Computed values

Within HSE06, the O vacancy in ZnInGaO4 [R3m] (ordered model, O site with 1 Ga and 3 In neighbors, q = 0) (remark: its small supercell probably lowers the symmetry; a lower structure may have been missed; this charge state may not be the stable one) is found to have a d(vac–In) for the 2 In atoms closest to the vacancy of 2.10 Å, a distance from the vacancy to the 3rd nearest In atom of 2.16 Å and a distance from the vacancy to the nearest Ga atom of 2.21 Å.